Calculated properties

Task: estimate the ωB97M(2)//PBE0-D3(BJ) result for the gas-phase reaction Mg(NiPr2)2 → MgH(NiPr2) + iPrN=CMe2 (remark: not checked against measurements; the saddle lies below the separated products).
Answer: ΔH^‡(298 K), single step 121.5 kJ/mol

Q: What does PBE0-D3(BJ)//ωB97X-D3(BJ) give for the addition channel of the gas-phase MoO2Br2 + NH3 reaction leading to MoO(NH2)(OH)Br2 (remark: not checked against measurements)?
A: The ΔH‡(298 K) relative to separated reactants on the singlet surface is 85.8 kJ/mol.

Task: estimate the optB88-vdW//PBE0-D3(BJ) result for the gas-phase reaction Zn(C2H5)(dmap) → Zn(C2H5)(CH3) + CH3N(CH3)CH2CHO (dmap: 1-dimethylamino-2-propoxide) (remark: the same calculation in ωB97M-V missed its lab check on main-group barriers).
Answer: ΔH‡_298 (single step) 181.2 kJ/mol

Task: estimate the PBE0-D3(BJ)//ωB97X-D3(BJ) result for the gas-phase protolysis Ru(CH3)Cp(CO)2 + CH3OH → Ru(CH3O)Cp(CO)2 + CH4 (remark: the same calculation in ωB97M-V missed its lab check on activation energies).
Answer: ΔH‡(298 K) relative to separated reactants on the singlet surface 196.6 kJ/mol

Q: What does PBE0-D3(BJ) give for the gas-phase reaction RuCp(dmpd) + NH3 → RuCp(NH2) + Hdmpd (dmpd: 2,4-dimethylpentadienyl) (remark: not checked against measurements; the saddle lies below the separated products; the barrier from the reactants' complex may be much higher)?
A: The one-step enthalpic barrier at 298 K, measured from the isolated reactants is 86.1 kJ/mol and the ΔS_act at 298 K, 1 bar (one step, reactants at infinite separation) is -160 J/(mol K).

Task: estimate the CCSD(T)//ωB97X-D3(BJ) result for the protonolysis reaction NbF5 + HN(CH3)2 → Nb(N(CH3)2)F4 + HF in the gas phase (remark: the same calculation in ωB97M-V missed its lab check on activation energies; the saddle lies below the separated products; its basis overbinds saddles with such heavy atoms, so the barrier is probably too low).
Answer: ΔH‡(298 K) relative to separated reactants on the singlet surface 23.5 kJ/mol

Task: estimate the r2SCAN-D4//ωB97X-D3(BJ) result for the reaction of MoO2F2 with Si2H6 to form MoO2(SiH3)F and SiH3F in the gas phase (remark: not checked against measurements).
Answer: ΔH‡(298 K) relative to separated reactants on the singlet surface 118.6 kJ/mol

Q: What does ωB97M-V//PBE0-D3(BJ) give for the gas-phase reaction ZrH4 + H2S → ZrH3(SH) + H2 (remark: not checked against measurements; the reactants first form a complex; the barrier from the reactants' complex may be much higher)?
A: The one-step enthalpic barrier at 298 K, measured from the isolated reactants is -24.0 kJ/mol, the one-step free-energy barrier at T = 298 K and p = 1 bar, measured from the isolated reactants is 9 kJ/mol, the one-step free-energy barrier at T = 500 K and p = 1 bar, measured from the isolated reactants is 32 kJ/mol and the one-step free-energy barrier at T = 700 K and p = 1 bar, measured from the isolated reactants is 55 kJ/mol.

Task: estimate the ωB97M-V//PBE0-D3(BJ) result for the gas-phase reaction AlH2Me → AlH + CH4 (remark: not checked against measurements).
Answer: ΔH^‡(298 K), single step 312.1 kJ/mol, one-step activation free energy at 298 K and 1 bar 309 kJ/mol, one-step activation free energy at 500 K and 1 bar 306 kJ/mol and one-step activation free energy at 700 K and 1 bar 304 kJ/mol

Task: estimate the ωB97M(2)//PBE0-D3(BJ) result for the gas-phase reaction TiCl4 + H2S → TiCl3(SH) + HCl (remark: not checked against measurements; the barrier from the reactants' complex may be much higher).
Answer: one-step enthalpic barrier at 298 K, measured from the isolated reactants 90.5 kJ/mol

Task: estimate the PW6B95-D3(BJ)//ωB97X-D3(BJ) result for the gas-phase reaction HfI4 + C6H5OH → Hf(OC6H5)I3 + HI (second reactant: a molecular model of a phenolic hydroxyl; surface modeled: an oxidised carbon mask, or a resist) (remark: not checked against measurements).
Answer: ΔH‡(298 K) relative to separated reactants on the singlet surface 13.9 kJ/mol

Q: What does r2SCAN+rVV10//PBE0-D3(BJ) give for the gas-phase reaction Al(CH3O)I2 → AlHI2 + HCHO (remark: the same calculation in ωB97M-V missed its lab check on main-group barriers; the saddle lies below the separated products)?
A: The ΔH‡_298 (single step) is 175.1 kJ/mol.

Task: estimate the ωB97M-V//ωB97X-D3(BJ) result for the gas-phase reaction WF6 + Si(OSiH3)3 → WF5 + SiF(OSiH3)3 (second reactant: a molecular model of an E′ centre, which is a threefold Si with an unpaired electron; surface modeled: silica) (remark: not checked against measurements; strong spin-orbit coupling is left out).
Answer: enthalpy of the doublet transition state relative to the separated reactants at 298 K -1.7 kJ/mol

Q: What does r2SCAN-D4//PBE0-D3(BJ) give for the gas-phase reaction Zr(NMe2)3(OEt) → ZrH(NMe2)3 + MeCHO (remark: not checked against measurements; the saddle lies below the separated products)?
A: The ΔH^‡(298 K), single step is 207.2 kJ/mol.

Q: What does PW6B95-D3(BJ)//ωB97X-D3(BJ) give for the gas-phase oxidative addition Ir(acac)(CO) + NH3 → IrH(acac)(NH2)(CO) (acac: acetylacetonate) (remark: the same calculation in ωB97M-V missed its lab check on activation energies)?
A: The ΔH‡(298 K) relative to separated reactants on the singlet surface is -60.3 kJ/mol.

Task: estimate the PBE0-D3(BJ) result for the gas-phase reaction Rh(Me-amd)(CO)2 + NH3 → Rh(NH2)(CO)2 + HMe-amd (Me-amd: N,N'-dimethylacetamidinato) (remark: not checked against measurements; the saddle lies below the separated products; the reactants first form a complex; the barrier from the reactants' complex may be much higher).
Answer: one-step enthalpic barrier at 298 K, measured from the isolated reactants -20.2 kJ/mol and ΔS_act at 298 K, 1 bar (one step, reactants at infinite separation) -170 J/(mol K)

Q: What does ωB97M-V//PBE0-D3(BJ) give for the gas-phase reaction InMe2(NMe2) → InHMe2 + MeN=CH2 (remark: not checked against measurements)?
A: The ΔH^‡(298 K), single step is 142.3 kJ/mol, the one-step activation free energy at 298 K and 1 bar is 142 kJ/mol, the one-step activation free energy at 500 K and 1 bar is 141 kJ/mol and the one-step activation free energy at 700 K and 1 bar is 140 kJ/mol.

Task: estimate the r2SCAN-D4//ωB97X-D3(BJ) result for the gas-phase reaction HfCpCl3 + B(OH)(OSiH3)2 → Hf(OB(OSiH3)2)CpCl2 + HCl (second reactant: a molecular model of boron's hydroxyl; surface modeled: silica) (remark: not checked against measurements).
Answer: ΔH‡(298 K) relative to separated reactants on the singlet surface 15.9 kJ/mol

Q: What does ωB97M-V//ωB97X-D3(BJ) give for the gas-phase protolysis Ir(EtCp)(chd) + N2H4 → Ir(NH2NH)(chd) + EtCpH (EtCpH: 1-ethylcyclopentadiene, chd: 1,3-cyclohexadiene) (remark: this method missed its lab check on activation energies; the saddle lies below the separated products)?
A: The ΔH‡(298 K) relative to separated reactants on the singlet surface is 162.8 kJ/mol.

Q: What does PBE0-D3(BJ) give for the gas-phase reaction Ga(OtBu)3 + NH3 → Ga(NH2)(OtBu)2 + tBuOH (remark: not checked against measurements; the saddle lies below the separated products; the reactants first form a complex; the barrier from the reactants' complex may be much higher)?
A: The one-step enthalpic barrier at 298 K, measured from the isolated reactants is -30.4 kJ/mol and the ΔS_act at 298 K, 1 bar (one step, reactants at infinite separation) is -152 J/(mol K).

Task: estimate the ωB97M-V//ωB97X-D3(BJ) result for the gas-phase reaction HfCl4 + Si(NH2)(OSiH3)3 → Hf(NH2)Cl3 + SiCl(OSiH3)3 (second reactant: a molecular model of an amino group on oxide; surface modeled: silicon oxynitride) (remark: not checked against measurements; the saddle lies below the separated products; another of the model's groups binds in the highest saddle, which may lie too low).
Answer: ΔH‡(298 K) relative to separated reactants on the singlet surface -7.3 kJ/mol

Q: What does PW6B95-D3(BJ)//ωB97X-D3(BJ) give for the gas-phase ligand exchange AlH(CH3)2 + SiH2I2 → AlH(CH3)I + SiH2ICH3 (remark: not checked against measurements)?
A: The ΔH‡(298 K) relative to separated reactants on the singlet surface is 58.8 kJ/mol.

Task: estimate the r2SCAN-D4//PBE0-D3(BJ) result for the gas-phase reaction Pt(CH2CHCH2)2 → PtH(CH2CHCH2) + CH2CCH2 (remark: the same calculation in ωB97M-V missed its lab check on main-group barriers; the saddle lies below the separated products; a bond opens before this saddle, over an unknown barrier).
Answer: ΔH‡_298 (single step) 126.0 kJ/mol

Task: estimate the r2SCAN-D4//ωB97X-D3(BJ) result for the gas-phase oxidative addition Pt(CH3)2 + H2O → PtH(CH3)2(OH) (remark: the same calculation in ωB97M-V missed its lab check on activation energies).
Answer: ΔH‡(298 K) relative to separated reactants on the singlet surface 46.9 kJ/mol